Compound  Symmetry  System  Method  net magnetic moment μ [Bohr magnetons per atom]  experiment
pyrochlore Lu<sub>2</sub>V<sub>2</sub>O<sub>7</sub>  Fd-3m, cubic  spins ferromagnetic  vdW-DF  0.18  Lu2V2O7 (pyrochlore, Fd-3m): saturation moment per atom = 0.169 μB (4.2 K)